Simulation summary

| Crystal | Symmetry | Method | Result |
|---|---|---|---|
| MgFe₂PdO₆ | R3, no. 146 | Boltzmann equation in r²SCAN | off-diagonal fraction κ_OD/κ_L at 300 K (BTE, r2SCAN) 2.81 %; r2SCAN average phonon linewidth-to-frequency ratio at 300 K 1.6 % |
| CdIn₂SnAs₄ | I4̄2m, no. 121 | Boltzmann equation in r²SCAN+rVV10 | off-diagonal fraction κ_OD/κ_L at 300 K (BTE, r2SCAN) 1.01 %; average phonon linewidth-to-frequency ratio at 300 K from the Boltzmann transport equation with r2SCAN 1.06 % |
| Al4CO4 | Cmc21 | Boltzmann equation in r²SCAN | off-diagonal fraction κ_OD/κ_L at 300 K (BTE, r2SCAN) 0.55 %; anisotropy factor κ_lat(max)/κ_lat(min) at T = 300 K from the BTE with the r2SCAN meta-GGA 1.61; lattice thermal conductivity along the least conductive direction at 300 K (BTE, r2SCAN) 37.05 W/(m·K); average phonon linewidth-to-frequency ratio at 300 K from the Boltzmann transport equation with r2SCAN 0.39 %; r2SCAN direction-averaged lattice thermal conductivity κ_L at 300 K 47.69 W/(m·K) |
| CaBi₂O₄ | C2/m, no. 12 | Boltzmann equation in r²SCAN+rVV10 | off-diagonal fraction κ_OD/κ_L at 300 K (BTE, r2SCAN) 6.85 %; anisotropy factor κ_lat(max)/κ_lat(min) at T = 300 K from the BTE with the r2SCAN meta-GGA 2.32; lattice thermal conductivity along the least conductive direction at 300 K (BTE, r2SCAN) 2.75 W/(m·K); average phonon linewidth-to-frequency ratio at 300 K from the Boltzmann transport equation with r2SCAN 3.24 %; average lattice thermal conductivity at 300 K from the Boltzmann transport equation with r2SCAN 4.13 W/(m·K); mean phonon thermal conductivity κ_ph at 300 K and 20 nm grain size calculated using r2SCAN with van der Waals corrections 2.29 W/(m·K) |
| ordered Sc₀.₂₅Ga₀.₇₅N | Cm, no. 8 | Boltzmann equation in r²SCAN | off-diagonal fraction κ_OD/κ_L at 300 K (BTE, r2SCAN) 0.00 %; anisotropy factor κ_lat(max)/κ_lat(min) at T = 300 K from the BTE with the r2SCAN meta-GGA 1.50; lattice thermal conductivity along the least conductive direction at 300 K (BTE, r2SCAN) 54.50 W/(m·K); average phonon linewidth-to-frequency ratio at 300 K from the Boltzmann transport equation with r2SCAN 0.40 %; average lattice thermal conductivity at 300 K from the Boltzmann transport equation with r2SCAN 65.93 W/(m·K); r2SCAN orientationally averaged lattice thermal conductivity κ_lat for 20 nm grains at 300 K 11.9 W/(m·K) |
| Al₄C₂SeS | I4̄, no. 82 | Boltzmann equation in r²SCAN | off-diagonal fraction κ_OD/κ_L at 300 K (BTE, r2SCAN) 0.29 %; anisotropy factor κ_lat(max)/κ_lat(min) at T = 300 K from the BTE with the r2SCAN meta-GGA 1.07; r2SCAN phonon thermal conductivity κ_ph in the direction of poorest heat conduction at 300 K 32.6 W/(m·K); average phonon linewidth-to-frequency ratio at 300 K from the Boltzmann transport equation with r2SCAN 0.35 %; average lattice thermal conductivity at 300 K from the Boltzmann transport equation with r2SCAN 33.41 W/(m·K) |
| LaZnPO | P4/nmm, no. 129 | Boltzmann equation in r²SCAN+rVV10 | off-diagonal fraction κ_OD/κ_L at 300 K (BTE, r2SCAN) 1.45 %; anisotropy factor κ_lat(max)/κ_lat(min) at T = 300 K from the BTE with the r2SCAN meta-GGA 2.54; lattice thermal conductivity along the least conductive direction at 300 K (BTE, r2SCAN) 4.33 W/(m·K); average phonon linewidth-to-frequency ratio at 300 K from the Boltzmann transport equation with r2SCAN 1.84 %; average lattice thermal conductivity at 300 K from the Boltzmann transport equation with r2SCAN 8.78 W/(m·K) |
| AgCd₂GaSe₂S₂ | Cm, no. 8 | Boltzmann equation in r²SCAN+rVV10 | off-diagonal fraction κ_OD/κ_L at 300 K (BTE, r2SCAN) 10.49 %; anisotropy factor κ_lat(max)/κ_lat(min) at T = 300 K from the BTE with the r2SCAN meta-GGA 1.53; lattice thermal conductivity along the least conductive direction at 300 K (BTE, r2SCAN) 0.78 W/(m·K); average phonon linewidth-to-frequency ratio at 300 K from the Boltzmann transport equation with r2SCAN 4.25 %; average lattice thermal conductivity at 300 K from the Boltzmann transport equation with r2SCAN 0.97 W/(m·K) |
| CdZn₂Te₃ | Cc, no. 9 | Boltzmann equation in r²SCAN | off-diagonal fraction κ_OD/κ_L at 300 K (BTE, r2SCAN) 1.95 %; anisotropy factor κ_lat(max)/κ_lat(min) at T = 300 K from the BTE with the r2SCAN meta-GGA 1.13; lattice thermal conductivity along the least conductive direction at 300 K (BTE, r2SCAN) 5.60 W/(m·K); average phonon linewidth-to-frequency ratio at 300 K from the Boltzmann transport equation with r2SCAN 1.18 %; r2SCAN direction-averaged lattice thermal conductivity κ_L at 300 K 5.95 W/(m·K) |
| BiCuPtS3 | P212121 | Boltzmann equation in r²SCAN+rVV10 | off-diagonal fraction κ_OD/κ_L at 300 K (BTE, r2SCAN) 3.83 %; anisotropy factor κ_lat(max)/κ_lat(min) at T = 300 K from the BTE with the r2SCAN meta-GGA 1.54; lattice thermal conductivity along the least conductive direction at 300 K (BTE, r2SCAN) 2.31 W/(m·K); average phonon linewidth-to-frequency ratio at 300 K from the Boltzmann transport equation with r2SCAN 1.15 %; average lattice thermal conductivity at 300 K (r2SCAN+rVV10) 2.87 W/(m·K) |
| ikunolite (Bi₄S₃) | - | Boltzmann equation in r²SCAN+D4 | off-diagonal fraction κ_OD/κ_L at 300 K (BTE, r2SCAN) 14.00 %; mean phonon Γ/ω (r2SCAN+vdW, 300 K) 5.4 % |
| Sc6WO12 | R-3 | Boltzmann equation in r²SCAN | off-diagonal fraction κ_OD/κ_L at 300 K (BTE, r2SCAN) 13.59 %; anisotropy factor κ_lat(max)/κ_lat(min) at T = 300 K from the BTE with the r2SCAN meta-GGA 1.30; lattice thermal conductivity along the least conductive direction at 300 K (BTE, r2SCAN) 5.42 W/(m·K); average phonon linewidth-to-frequency ratio at 300 K from the Boltzmann transport equation with r2SCAN 2.64 %; average lattice thermal conductivity at 300 K from the Boltzmann transport equation with r2SCAN 5.96 W/(m·K); r2SCAN orientationally averaged lattice thermal conductivity κ_lat for 20 nm grains at 300 K 2.78 W/(m·K) |